Crystal; Symmetry; Case; Method; Result
rhombohedral Sn3Ge3N8; R3, #146; -; PET-OMat-S+D3(BJ) (machine-learned potential); "stiffness matrix element C44 49.05 GPa; Poisson's ratio from the Hill-averaged bulk and shear moduli 0.309; Vickers hardness (empirical model) 7.958 GPa; polycrystalline longitudinal sound velocity 5.566 km s⁻¹; polycrystalline shear wave velocity 2.928 km s⁻¹; Debye temperature from elastic constants 412.1 K"
rhombohedral ZrMoMn2Ru4; R-3m, #166; (0001) in-plane biaxial strain of +0.75%; LDA; "mean density of states in a window of roughly ±0.2 eV centred on EF 0.777 states/eV per atom; DOS spin polarization near EF 52.57 %; largest local magnetic moment (spin contribution) 3.212 μ_B"
sulvanite Cu3TaS4; -; fixed Cu3TaSe4 cell; PBEsol; "Poisson's ratio from the Hill-averaged bulk and shear moduli 0.183; polycrystalline longitudinal sound velocity 3.583 km s⁻¹; polycrystalline shear wave velocity 2.231 km s⁻¹; Debye temperature from elastic constants 261.5 K"
Mg2HfNbO6; P4/mmm; -; PBEsol; "crystal density 5.369 g/cc; ⟨dNN⟩ 2.139 Å; cell parameter a 4.010 Å; lattice parameter c 8.002 Å; ⟨d⟩ from the Mg site to its 12 NNs 2.836 Å"